DFT results

[r2SCAN+rVV10] Mg2ZnAs2 (P3m1): elongation of the crystal's equilibrium form = 1.07